compound, case, functional, remark, O K-edge absorption cross section at the 1st of 2 peaks [Mb], oxygen K-edge photoabsorption cross section at peak 2 of 2 [Mb]
a-InGaZnO4 at a low density of 5.24 g/cm³, "O atom (neighbours Ga at 1.85 Å (which has 4 O), Zn at 1.98 Å (4 O), Zn at 2.00 Å (4 O), Zn at 2.29 Å (4 O); 2.15 Å from the defect) at an O vacancy (charge +2; the missing O was bonded to 1 Ga and 2 Zn; nearest metals Zn at 1.9 Å, Zn at 2.0 Å, Ga at 2.2 Å, Zn at 3.3 Å and Ga at 3.5 Å), broadened by 1 eV, energy scale aligned to the experimental peak of ZnO", r2SCAN with a full core hole, not checked against measurements; a learned potential made the glass, 1.25, 0.49
amorphous phase of In-Ga-Zn-O with 4:2:3 cation stoichiometry, "O atom (of a hydroxyl; neighbours Zn at 2.02 Å (which has 5 O), Zn at 2.03 Å (4 O), In at 2.45 Å (6 O); H at 0.973 Å; 0.97 Å from the defect) at interstitial H (charge +1; as a hydroxyl; nearest metals Zn at 2.4 Å, In at 2.5 Å, Zn at 2.5 Å, In at 2.6 Å and In at 2.6 Å), broadened by 1 eV, energy scale aligned to the experimental peak of ZnO", r2SCAN with half a core hole, not checked against measurements; a learned potential made the glass, 0.87, 1.58
amorphous phase of In-Ga-Zn-O with 3:1:1 cation stoichiometry, "mean spectrum of 8 random O atoms, defect-free, melt-quenched sample 3, broadened by 1 eV, energy scale aligned to the experimental peak of ZnO", LAK with a full core hole on r2SCAN geometries, not checked against measurements; a learned potential made the glass, 0.93, 0.74
a-In2O3, "mean spectrum of 8 random O atoms, defect-free, melt-quenched sample 4, broadened by 1 eV, energy scale aligned to the experimental peak of ZnO", r2SCAN with a full core hole, not checked against measurements; a learned potential made the glass, 1.07, 0.81